AgMnO4 (Cmcm) by DD-r²SCANH with spin-orbit coupling => lowest direct band-to-band transition energy minus band gap in DD-r2SCANH 0.00 eV
Pd3Li2O7 (No. 143) by DD-r²SCANH with spin-orbit coupling => lowest direct band-to-band transition energy minus band gap in DD-r2SCANH 0.03 eV
Sr2InSbO6 (P21/c) by DD-r²SCANH with spin-orbit coupling => lowest direct band-to-band transition energy minus band gap in DD-r2SCANH 0.05 eV
BeCaF4 (No. 141) by DD-r²SCANH => lowest direct band-to-band transition energy minus band gap in DD-r2SCANH 0.00 eV
KSbTe2 (R-3m) by DD-r²SCANH with spin-orbit coupling => lowest direct band-to-band transition energy minus band gap in DD-r2SCANH 0.37 eV
RhPSe (P213) by DD-r²SCANH with spin-orbit coupling => lowest direct band-to-band transition energy minus band gap in DD-r2SCANH 0.31 eV
LaCN2Cl (No. 62) by DD-r²SCANH with spin-orbit coupling => lowest direct band-to-band transition energy minus band gap in DD-r2SCANH 0.36 eV
La3NS3 (No. 62) by DD-r²SCANH with spin-orbit coupling => lowest direct band-to-band transition energy minus band gap in DD-r2SCANH 0.04 eV